- cyclo[CH(O)CHCHCHCH] adsorbed on Ru(10-11): r2SCAN+rVV10//rev-vdW-DF2 (remark: the same calculation in rev-vdW-DF2 missed its lab check) ΔE_form with H₂O, CH₄ and H₂ gases as the energy reference 4.29 eV
- SiF(ads) on Mo(111): rev-vdW-DF2 (remark: this method missed its lab check; some starts fell apart, so it may be short-lived) ΔE_form with HF, SiH₄ and H₂ gases as the energy reference -2.88 eV
- interstitial O₂ in low-density a-InGaZnO₄ (5.53 g/cm³), mean over sites beside voids, Fermi level at the conduction band minimum, against O2 gas: HSE06 hybrid DFT (remark: a learned potential made the glass; not checked against measurements, and a related check on crystals missed; without dispersion) ΔEf (charge 0) 0.47 eV, ΔEf (charge -1) 0.03 eV, ΔEf (charge -2) -0.20 eV